According to rev-vdW-DF2, the reaction Cu(dmap)2* → Cu(dmap)* + dmap* on Al-terminated θ-CuAl2(001) precovered with 10.9 O per nm² (1.83 nm² cell, dmap: 1-dimethylamino-2-propoxide) (remark: the layer has a lower arrangement that the search missed; the surface itself rearranges; the layer rearranges into a higher form than its reference, and a lower one may exist) has a length of the breaking Cu-O bond in the transition state of 3.32 angstrom, an imaginary frequency of the transition state (magnitude, rigid slab) of 43 1/cm, a net QTAIM charge on the adsorbate in the transition state of -2.13 e and a zero-point energy correction to the forward activation energy of 0.03 eV.